First-principles data

HSE06 on r2SCAN+rVV10 geometries gives a freestanding (100)-oriented monoclinic Hf<sub>0.5</sub>Zr<sub>0.5</sub>O<sub>2</sub> (P21/c) thin film with a thickness of 6 cation layers (alternating Hf/Zr layers, 1 substitution(s) of 2 F for one O per 27 Å² cell on each side) (remark: not checked against measurements; the k-mesh can miss a band edge) a depth of the bulk conduction band minimum below the mean vacuum level of the two faces of 4.51 eV.